First-principles data

Task: estimate the r²SCAN+rVV10 result for the band of the Si-H stretch of SiH bonded to three Si (one mode per cell) at the reacting site after the step GeH3* → GeH* + H2(g) (at two bonded surface atoms (Si-GeH3 and Si-H)) on otherwise H-covered Si(110) (1.3 nm² cell) (remark: the product may have lower forms).
Answer: wave number (harmonic) 2183 cm^-1, anharmonic wavenumber estimated from a Morse potential 2104 cm^-1 and harmonic frequency with H replaced by D 1570 cm^-1